Simulation summary

According to DFT (r2SCAN), PbTh2O4F2 (P-3m1) has a magnetic moment per atom of 0.00 μ_B/atom.
According to hybrid DFT (HSE06), NaInSe2 (I-42d) has a magnetic moment per atom of 0.00 μ_B/atom.
At the r2SCAN+rVV10 level, NaFeVO4 (I-4) shows a magnetic moment per atom of 0.00 μ_B/atom.
According to DFT (PBE), ZnIn2Cl4 (P21) has a magnetic moment per atom of 0.00 μ_B/atom.
At the DFT (PBE) level, Ba3Dy4O9 (R32) (remark: 4f moments left out) shows a magnetic moment per atom of 0.00 μ_B/atom.
According to DFT (r2SCAN), Fe3NiAs4 (Pmc21) has a magnetic moment per atom of 0.00 μ_B/atom.
At the hybrid DFT (HSE06) level, CoFeF6 (P21/c) shows a magnetic moment per atom of 0.00 μ_B/atom.
At the r2SCAN+rVV10 level, Cs4LiCl5 (P4/m) shows a magnetic moment per atom of 0.00 μ_B/atom.